Computed values

| crystal | system | theory | remark | segregation energy from the film's middle (negative if favorable) [eV per Zn] |
|---|---|---|---|---|
| isolated slab of 6 cation layers cut parallel to the (100) plane of β-Ga2O3 (space group C2/m) | hkl in the 12.2 × 3.0 × 5.8 Å setting, 2×1 supercell, unpassivated, 2 Zn-substituted Ga sites and 1 O vacancy per 35 Å² cell, dopants in the second cation layer | LDA on r2SCAN+rVV10 geometries | the same calculation in r2SCAN+rVV10 missed its lab check | -0.032 |